First-principles data

formula; case; method; remark; harmonic wavenumber [cm-1]; harmonic wavenumber with D in place of H [cm-1]
low-cristobalite SiO2(101) (single-silanol coverage: 4.9 nm⁻²); band of the bend of OH bonded to Hf and Si (one mode per cell) at the reacting site before the step O-HfI3* + H2O → O-HfI2(OH)* + HI (earlier: HfI4 binds at O-H and loses I as HI), A_cell = 1.6 nm²; r2SCAN+rVV10; such values missed their lab check in r2SCAN+rVV10; 1153; 873